Computed values

When Ti5SnIn2O2 (space group I4/mmm) is calculated with DFT (PBEsol) (remark: doubtful: the cell and its end members may not have kept one structure), the energy of mixing from Ti3InO and Sn3InO in the Pm-3m structure is 5.189 meV/atom.